r2SCAN+rVV10 run on Pt5Bi8I3 [C2/m, no. 12] finished: compression modulus = 50 GPa
r2SCAN+rVV10 run on C16H12CdN10S2 [P-1, no. 2] finished: compression modulus = 15 GPa
r2SCAN+rVV10 run on ordered Mg0.5Cd0.5Se0.5S0.5 [R3m, no. 160] finished: compression modulus = 56 GPa
r2SCAN+rVV10 run on ordered W0.75Mo0.25Se1.5S0.5 [P3m1, no. 156] finished: compression modulus = 54 GPa
r2SCAN run on Sc6CoP2 [P-62m] finished: compression modulus = 91 GPa
r2SCAN run on ordered LaRh2Ga1.5Al0.5 [P-4m2, no. 115] finished: compression modulus = 124 GPa
r2SCAN run on Mg3TiRh4 [P4/mmm, no. 123] finished: compression modulus = 149 GPa
r2SCAN+rVV10 run on CaGaSb [Pnma, no. 62] finished: compression modulus = 44 GPa